Crystal & Symmetry & Theory & Density of states within about 0.4 eV of the Fermi energy [states/eV per atom] \\
\hline
PdB & Pnma & AM05 & 0.395 \\